Crystal  Case  Functional  Remark  Average bond-vector change from doping in cation layer 1, counting from the doped side [angstrom]  Average bond-vector change from doping in cation layer 2, counting from the doped side [angstrom]  Average bond-vector change from doping in cation layer 3, counting from the doped side [angstrom]  Average bond-vector change from doping in cation layer 4, counting from the doped side [angstrom]  Average bond-vector change from doping in cation layer 5, counting from the doped side [angstrom]  Average bond-vector change from doping in cation layer 6, counting from the doped side [angstrom]
vacuum-separated Hf0.5Zr0.5O2 (111) slab containing 6 cation layers and constructed from the monoclinic structure (space group P21/c)  Hf and Zr in alternate planes, bare, doped with 1 Ge for Hf per 49 Å² cell, dopants in the outermost cation layer  r²SCAN+rVV10  not checked against measurements; includes a lasting rearrangement of the host  0.55  0.12  0.05  0.02  0.01  0.00
vacuum-separated HfO2 (001) slab containing 6 cation layers and constructed from the monoclinic structure (space group P21/c)  2×1 cell, bare, doped with 1 N for O and 1 F for O per 53 Å² cell, dopants in the second cation layer  r²SCAN+rVV10  not checked against measurements  0.08  0.13  0.04  0.01  0.00  0.00